beta-gallium selenide in P6₃/mmc, +1.6% (0001) biaxial strain / PBE+D3(BJ) / strain energy: 3.834 meV per atom / ⟨σ_∥⟩ (tension positive): 1.646 GPa
WNb₃S₈ in P-6m2, -1% (0001) biaxial strain / GFN1-xTB (tight binding) / cell volume per atom: 16 A^3/atom